Calculated properties

formula; symmetry; case; functional; remark; electron band mass [mₑ]
TiAs2O6F2; P-3m1, #164; cell parameters taken from TiP2O6F2; r2SCAN+D3(BJ); doubtful; 0.96